{"compound": "La3Ni2B2N3", "space_group": "I4/mmm", "system": "(101) surface, ending in half a plane of N over La and Ni", "method": "DFT (r2SCAN)", "work function [eV]": 2.64}
{"compound": "(100) CaPtIn2 surface", "space_group": "No. 63", "system": "top layer CaPtIn2, then CaPtIn2", "method": "DFT (r2SCAN)", "work function [eV]": 3.86}